compound, space group, system, method, remark, result
Zr3Ta2C5, C2/m, "tungsten dopant on a zirconium site (site 2 of 2), 1 out of 9", PBEsol, -, mean density of states in a window of roughly ±0.4 eV centred on EF 0.270 states/eV per atom
NbWS2Se2, P-6m2, "neutral sulfur-on-selenium antisite, 24-atom host supercell", PBE+D3(BJ), -, mean density of states in a window of roughly ±0.4 eV centred on EF 0.386 states/eV per atom
Ti3PtSi4, Pm, -, r²SCAN, -, mean density of states in a window of roughly ±0.4 eV centred on EF 0.552 states/eV per atom
Sr2GaAl2Ge, Pmm2, "lead dopant on a gallium site, 1 out of 4", PBEsol, -, mean density of states in a window of roughly ±0.4 eV centred on EF 0.380 states/eV per atom
Pt3TeS3Se2, Cm, "neutral Se vacancy (site 2 of 2), 27-atom cell", PBE+D3(BJ), -, mean density of states in a window of roughly ±0.4 eV centred on EF 0.295 states/eV per atom
La3Al11, C2/m, -, LDA, -, mean density of states in a window of roughly ±0.4 eV centred on EF 0.388 states/eV per atom
GeSi4C, P3m1, "neutral Ge vacancy, 24-atom cell", PBE, -, mean density of states in a window of roughly ±0.4 eV centred on EF 0.200 states/eV per atom
Ti2ZrTaGe4Si4, C222, -, LDA, -, mean density of states in a window of roughly ±0.4 eV centred on EF 0.300 states/eV per atom
TaWMoN3, R3, -, r²SCAN, -, mean density of states in a window of roughly ±0.4 eV centred on EF 0.476 states/eV per atom
NbMoB4, P6/mmm, -, rev-vdW-DF2, -, mean density of states in a window of roughly ±0.4 eV centred on EF 0.385 states/eV per atom
SnGe7C4, P3m1, -, PBEsol, doubtful, mean density of states in a window of roughly ±0.4 eV centred on EF 0.164 states/eV per atom
In2AlP3, P-3m1, -, RPBE, -, mean density of states in a window of roughly ±0.4 eV centred on EF 0.419 states/eV per atom
NbMoSe4, P-6m2, "neutral molybdenum-site vacancy, 24-atom host supercell", LDA, -, mean density of states in a window of roughly ±0.4 eV centred on EF 0.738 states/eV per atom
NbNi3, Pmmn, "Mo substituting for Nb, 1 in 8", optB88-vdW, -, mean density of states in a window of roughly ±0.4 eV centred on EF 0.682 states/eV per atom
V2CSi, R-3m, "nitrogen dopant on a carbon site, x_N = 25%", PBE, -, mean density of states in a window of roughly ±0.4 eV centred on EF 0.932 states/eV per atom
LiNbO3-type InFeO3, -, -, revTPSS, not the ground state, mean density of states in a window of roughly ±0.4 eV centred on EF 0.244 states/eV per atom; electron spin polarization in an energy window around EF -55.90 %; maximum spin magnetic moment on a single atom 4.047 μB
Ta2TiC3, Immm, -, rSCAN, -, mean density of states in a window of roughly ±0.4 eV centred on EF 0.283 states/eV per atom
Rh2Co3CuNi2, Fmm2, -, PBEsol, -, mean density of states in a window of roughly ±0.4 eV centred on EF 1.274 states/eV per atom; electron spin polarization in an energy window around EF -48.83 %; maximum spin magnetic moment on a single atom 1.840 μB
CoPd2Ni5Si8, Pm, -, r²SCAN, -, mean density of states in a window of roughly ±0.4 eV centred on EF 0.267 states/eV per atom
Ag2ZnSnO4, P-3m1, "magnesium dopant on a silver site, x_Mg = 12.5%", PBEsol, "doubtful: the average over energy may be far from the value at the Fermi level itself, and can even change the other way", mean density of states in a window of roughly ±0.4 eV centred on EF 0.358 states/eV per atom
half-Heusler MgCuSn, -, "neutral boron interstitial defect, 24-atom host supercell", r²SCAN, -, mean density of states in a window of roughly ±0.4 eV centred on EF 0.285 states/eV per atom
Hf3C2N, I4/mmm, -, revTPSS, -, mean density of states in a window of roughly ±0.4 eV centred on EF 0.198 states/eV per atom
α-ZrSi, Pnma, -, PBE, -, mean density of states in a window of roughly ±0.4 eV centred on EF 0.301 states/eV per atom
ordered Be5Hf0.5Zr0.5, P6/mmm, -, LDA, -, mean density of states in a window of roughly ±0.4 eV centred on EF 0.232 states/eV per atom; energy relative to the composition-weighted average of Be5Zr and Be5Hf in their P6/mmm forms -0.129 meV/atom
SiGeS2Se2, P21/m, -, PBE+D3(BJ), doubtful, mean density of states in a window of roughly ±0.4 eV centred on EF 0.178 states/eV per atom
VNbCN, P3m1, "neutral H interstitial, under -1.5% of biaxial strain in the (0001) plane, 36-atom cell", WC, -, mean density of states in a window of roughly ±0.4 eV centred on EF 0.443 states/eV per atom
fluorite-type PtAl2, Fm-3m, "neutral platinum-site vacancy, 48-atom host supercell", PBE, -, mean density of states in a window of roughly ±0.4 eV centred on EF 0.379 states/eV per atom
NbWS3Se, -, "chlorine dopant on a selenium site in a sheet, x_Cl = 25%", LDA, -, mean density of states in a window of roughly ±0.4 eV centred on EF 0.406 states/eV per atom
MgSnAs2, R3m, "indium dopant on a magnesium site, x_In = 25%", r2SCAN+D3(BJ), -, mean density of states in a window of roughly ±0.4 eV centred on EF 0.161 states/eV per atom
Ti3VC2N2, C2/m, -, PBE, -, mean density of states in a window of roughly ±0.4 eV centred on EF 0.411 states/eV per atom
Si4C3Ge, P-4m2, "nitrogen dopant on a carbon site (site 2 of 2), 1 out of 12", PBEsol, doubtful, mean density of states in a window of roughly ±0.4 eV centred on EF 0.202 states/eV per atom
SnGe2, P3m1, "neutral fluorine interstitial defect, 24-atom host supercell", TPSS, -, mean density of states in a window of roughly ±0.4 eV centred on EF 0.141 states/eV per atom